## lutetium nickel oxide Lu2NiO4 in Fd-3m
r2SCAN+U results
mean atomic volume: 13.5 Å³/atom

## alpha-zinc orthovanadate
r²SCAN results
mean atomic volume: 11.1 Å³/atom